At the DFT (r2SCAN) level, TmCo3B2 [P6/mmm] shows an average Bader charge of Tm of 1.56 e, an average Bader charge of Co of -0.21 e and an average Bader charge of B of -0.47 e.
At the DFT (r2SCAN) level, La2Zn5In [Cmcm] shows an average Bader charge of La of 1.42 e, an average Bader charge of Zn of -0.39 e and an average Bader charge of In of -0.90 e.
At the r²SCAN+rVV10 level, Y2GeI2 [R-3m, #166] shows an energy separation between the two highest valence bands of 0.00 eV.
According to r²SCAN+U, RbNpF6 (rubidium neptunium fluoride) [R-3, #148] has a formation enthalpy of -3.5 eV/atom.
According to DFT (r2SCAN), Zr3Rh2IrGa3 intermetallic [P-62m, #189] has a bulk resistivity times mean free path along the axis where the product is largest of 25.6 ×10⁻¹⁶ Ω m².
According to r²SCAN+rVV10, Y4AuTe2S [P2/m, #10] has a principal EFG component Vzz at the S site of -1.02 ×10²¹ V/m², a S-site field-gradient asymmetry parameter of 0.33, a S NQCC (absolute value) of 1.71 MHz and a highest zero-field quadrupole resonance frequency of the S nuclei of 0.872 MHz.
At the r²SCAN shifted to the HSE06 gap level, Na6OSe2 [P-3m1, #164] shows a refractive index at 589 nm (E ⊥ c) of 2.08 and a refractive index at 589 nm for light polarized along c of 2.09.
According to DFT (r2SCAN), LaPt4In6 intermetallic [I-42m, #121] has a formation enthalpy of -0.7 eV/atom.
At the DFT (r2SCAN) level, Tl2MgRh3F12 (thallium magnesium rhodium fluoride) [R-3m, #166] shows a closest Mg–F contact distance of 1.97 angstrom, a closest Rh–F contact distance of 1.98 angstrom and a closest Tl–F contact distance of 2.88 angstrom.
According to r²SCAN+rVV10, C14H19NO2 [P21, #4] has an average volume per atom of 8 A^3/atom.
At the DFT (r2SCAN) level, Tl2CaPbO6 (thallium calcium lead oxide) [R3, #146] shows a hull distance of 18 meV/atom, a crystal binding energy relative to isolated atoms of 3.97 eV/atom, a density of 8.66 g/cm³ and a SOC-corrected formation energy of -1.312 eV/atom.
At the r²SCAN+rVV10 level, CsLiPuS3 [P21/m] shows an average volume per atom of 28 A^3/atom.